DFT results

Al1 Cs1 H6 Na1 Rb1 (F4̄3m, #216), (001) in-plane biaxial strain of -1% by PBEsol -> calculated bandgap 2.1 eV
YScIn₂N₄ (yttrium scandium indium nitride) (C2/m, #12) by DD-r2SCANH -> calculated bandgap 3.1 eV
LaAlTe₂ (lanthanum aluminum telluride) (P1, #1) by TPSSh -> calculated bandgap 0.8 eV
ZnSiN₂ (zinc silicon nitride) (P3m1, #156), +1.5% axial strain in the [112̄0] direction by DD-PBE0 -> calculated bandgap 2.0 eV
Be-Ir-In compound Be₄IrIn (F4̄3m, #216), in the Be₄IrAl lattice by PBEsol -> calculated bandgap 0.2 eV
Pb2 S3 Se2 Zn3 (R3m, #160) by HSE06 -> calculated bandgap 1.2 eV
cuprite red copper oxide by vdW-DF3-opt1 -> calculated bandgap 0.6 eV [measured: band gap 2.06 eV (cuprite)]
Ta₃MoN₄ (tantalum molybdenum nitride) (P6̄m2, #187) by AM05 -> calculated bandgap 0.0 eV